Computed values

Task: estimate the r2SCAN with HSE06 band edges result for a Bi antisite on the Sc site in rhombohedral BiSc(BO3)2 [R-3, #148] (at the allowed chemical potentials that minimize its formation energy) (remark: further charges may be stable).
Answer: formation energy with Fermi level at valence band top (charge 0) 0.47 eV

Q: What does r²SCAN give for a (11-3)-oriented surface of monoclinic ordered ZnTe0.5S0.5 [Cm, #8] (Zn2TeS-terminated, with Zn2TeS beneath, from the bulk band edges)?
A: The ionization energy is 5.44 eV.

Q: What does r2SCAN+rVV10 give for a (001)-oriented surface of monoclinic BiSnBS4 [P2_1, #4] (Bi-terminated, with S beneath)?
A: The tensile surface stress averaged over directions is 0.0 N/m.

Q: What does r2SCAN+rVV10 with HSE06 band edges give for Eu on Ag's site in Ag2InGaTe4 [I-4] (site 2c at 0 0.5 0.25, in the growth that favours it most) (remark: further charges may be stable)?
A: The formation energy with Fermi level at valence band top (charge +2) is 1.11 eV and the formation energy with Fermi level at valence band top (charge +1) is 0.80 eV.

Q: What does r2SCAN+U give for the (100) surface of Sr2MnO4 [I4/mmm] (ending in Sr2MnO4 over Sr2MnO4, from the bulk band edges)?
A: The ionization energy is 4.47 eV.

Q: What does r2SCAN with HSE06 band edges give for Na replacing Al in aluminium nitride (remark: further charges may be stable)?
A: The zero phonon line (electron capture at charge -1) is 3.33 eV, the relaxation energy (electron capture at charge -1) is 0.71 eV, the mean phonon energy (electron capture at charge -1) is 80 meV, the lower bound on the Huang Rhys factor (electron capture at charge -1) is 8.8, the classical barrier to nonradiative capture (electron capture at charge -1) is 2.44 eV and the emission peak if radiative (electron capture at charge -1) is 2.63 eV.

Task: estimate the r2SCAN with HSE06 band edges result for a Si vacancy in delta′-strontium metasilicate (at (0.16, 0.09, 0.41) on a 4e lattice site).
Answer: transition level above valence band (-1/-2) 3.51 eV, transition level below conduction band (-1/-2) 3.00 eV, transition level above valence band (-2/-3) 3.60 eV, transition level below conduction band (-2/-3) 2.91 eV, transition level above valence band (-3/-4) 4.01 eV and transition level below conduction band (-3/-4) 2.50 eV

Q: What does r²SCAN give for a (11-2)-oriented surface of monoclinic Co2Pt [C2/m, #12] (Co2Pt-terminated, with Co2Pt beneath)?
A: The outer atoms move out from slab middle (Pt) is 0.04 Å and the outer atoms move out from slab middle (Co) is -0.11 Å.